[DFT-r2SCAN] BaNiPdAs₂ [I-4m2]: electrons per atom (filled shells, As 4s) = 1.7, band centre from the Fermi level (filled shells, As 4s) = -11.42 eV, electrons per atom (filled shells, As 4p) = 4.0, band centre from the Fermi level (filled shells, As 4p) = -3.52 eV
[DFT-r2SCAN] Zr₃Co [Pnma]: plasma frequency = 2.11 eV, rms Fermi velocity = 1.70 ×10⁵ m/s, resistivity times mean free path = 20.0 ×10⁻¹⁶ Ω m², lowest plasma frequency = 2.00 eV, highest plasma frequency = 2.27 eV, resistivity times mean free path along best axis = 18.2 ×10⁻¹⁶ Ω m²
[DFT-r2SCAN] LaCu [Pm-3m]: electrons per atom (filled shells, La 5d) = 2.4, band centre from the Fermi level (filled shells, La 5d) = -1.88 eV, electrons per atom (filled shells, La 4f) = 0.2, band centre from the Fermi level (filled shells, La 4f) = -1.43 eV, electrons per atom (filled shells, Cu 3d) = 9.7, band centre from the Fermi level (filled shells, Cu 3d) = -3.03 eV
[DFT-r2SCAN] LaY₂In₃ [P4/mmm] (remark: metallic, and in good metals electrons carry most of the heat): bulk over shear modulus = 2.30, longitudinal sound speed = 3.74 km/s, transverse sound speed = 1.96 km/s, mean sound speed = 2.19 km/s, Debye temperature = 215 K, minimum lattice thermal conductivity = 0.46 W/(m K)
[DFT-r2SCAN] Sc₄PtGa₁₂ [Im-3m]: mean Bader charge (Sc) = 1.47 e, mean Bader charge (Pt) = -1.36 e, mean Bader charge (Ga) = -0.38 e
[r2SCAN+rVV10] (NH₄)₂(N₂H₆)(SO₄)₂ [P-1]: electron density of states mass = 0.58 m_e, effective density of conduction states at 300 K = 1.1e+19 per cm³, distance to the next conduction band = 1.93 eV, hole mass = 9.5 m_e, hole density of states mass = 12 m_e, effective density of valence states at 300 K = 9.9e+20 per cm³
[DFT-HSE06] CsCrCl3 [C2/c]: calculated least direct gap = 3.27 eV
[DFT-r2SCAN] LaRhSi [P2₁/c]: interband ε2 (0.5 eV) = 41, interband ε2 (0.75 eV) = 28, interband ε2 (1 eV) = 29, interband ε2 (1.25 eV) = 24, interband ε2 (1.5 eV) = 22, interband ε2 (2 eV) = 21
[DFT-r2SCAN] La₂FeCo₃ [Cmcm]: energy of formation = 0.09 eV/atom
[DFT-r2SCAN] Nb₁₂PtZn₃ [Pmmm]: permittivity at 633 nm (ε1) = -6.7, permittivity at 633 nm (ε2) = 29
[DFT-r2SCAN] Ag₃ZnGa₁₂ [P4/mmm]: interband ε2 (0.5 eV) = 98, interband ε2 (0.75 eV) = 52, interband ε2 (1 eV) = 55, interband ε2 (1.25 eV) = 52, interband ε2 (1.5 eV) = 43, interband ε2 (2 eV) = 22
[r2SCAN+rVV10] ZrSBr [Pmmn]: volume = 24.2 Å³/atom
[DFT-r2SCAN] Ba₆IrPt₂ [R-3]: mean Bader basin volume (Ba) = 43.9 Å³, mean Bader basin volume (Ir) = 45.9 Å³, mean Bader basin volume (Pt) = 43.7 Å³
[DFT-r2SCAN] Cr₂Ni₅Ir [Pbam]: energy of formation = -0.03 eV/atom
[DFT-HSE06] Ba₂ScUO₆ [Fm-3m]: calculated least direct gap = 4.04 eV
[DFT-r2SCAN] La₂PdAu₃Si₄ [P-4m2]: reflectance (450 nm) = 51 %, reflectance (550 nm) = 50 %, reflectance (633 nm) = 49 %, reflectance (650 nm) = 48 %